post-perovskite Mn2O3 (space group Cmcm) was studied in r2SCAN, where its magnetization M equals 1.60 μB per atom.
CoTi₃Hf₃SeS (space group P6̄) was studied in MACE-MPA-0 (machine-learned potential), where its incompressibility equals 138 GPa.
MnPd₈ (space group I4/mmm) was studied in r2SCAN, where its average DOS within approximately ±0.2 eV of the Fermi level equals 0.857 states/eV per atom, its spin polarization around the Fermi energy equals -30.22 %, its G_Hill equals 62.70 GPa, its Young's modulus (Voigt–Reuss–Hill average) equals 167.9 GPa, its single-crystal elastic constant C11 equals 278.7 GPa and its single-crystal elastic constant C12 equals 95.09 GPa.
Within PET-OMAD-S+D3(BJ) (machine-learned potential), AlGeS₃ (space group P3̄1m) is found to have an enthalpy of formation of -0.79 eV/atom.
ordered Sn₀.₅Ge₀.₅Pb₂ (space group Cm) was studied in r2SCAN, where its unit-cell edge length a equals 15.71 Å, its unit-cell parameter b equals 4.690 Å, its lattice parameter c equals 6.730 Å, its theoretical density equals 7.563 g/cm³, its average nearest-neighbor distance ⟨dNN⟩ equals 2.785 Å and its β angle of the conventional unit cell equals 115.4 °.
Mo2TiSe3Te3 (space group Cm) was studied in rev-vdW-DF2, where its enthalpy of formation equals -0.57 eV/atom.
PbCu₂Zr (space group P6₃/mmc) was studied in MACE-MPA-0 (machine-learned potential), where its minimum optical phonon frequency ω_min at the Γ point (imaginary modes negative) equals 66.16 1/cm.
VZrSnTe₆ (space group Cm) was studied in PET-OMat-S (machine-learned potential) (remark: doubtful: it includes the strain energy of another functional's geometry), where its enthalpy of formation equals -0.42 eV/atom.
Within r2SCAN+rVV10, Ge4SeTe3 (space group Pm) is found to have a unit-cell edge length a of 4.317 Å, a unit-cell parameter b of 4.108 Å, a lattice parameter c of 11.93 Å, a theoretical density of 5.919 g/cm³, an average nearest-neighbor distance ⟨dNN⟩ of 2.736 Å and a β angle of the conventional unit cell of 93.89 °.
Within LDA, IrBaSiO₆ (space group P312) (+2.25% shear deformation between [0001] and [112̄0]) is found to have a magnetization M of 0.08 μB per atom.
Within r2SCAN+rVV10, MoSnPtSe₆ (space group P3m1) is found to have an enthalpy of formation of -0.39 eV/atom.
Ni₄Co₃Hf₂ (space group C2/m) ((010) in-plane biaxial strain of -1.6%) was studied in r2SCAN, where its volume per atom equals 12.3 Å3/atom.
XeF4 (space group I4/m) was studied in rVV10, where its electron effective mass equals 1.93 m0.
GaCo₂La₂ (space group R3̄m) was studied in MACE-MPA-0 (machine-learned potential), where its enthalpy of formation equals -0.26 eV/atom.
Within r2SCAN, ordered Sn₀.₆₂₅Ge₀.₃₇₅O (space group P4mm) is found to have an electron effective mass of 0.26 m0.
InPS₂Se₂ (space group P1) was studied in HSE06, where its calculated lowest direct band-gap energy E_dir equals 3.196 eV, its G_Hill equals 11.63 GPa, its Young's modulus (Voigt–Reuss–Hill average) equals 28.67 GPa, its Poisson's ratio (Hill) equals 0.233, its aggregate compressional wave velocity VP equals 2.999 km/s and its polycrystalline transverse sound velocity equals 1.770 km/s.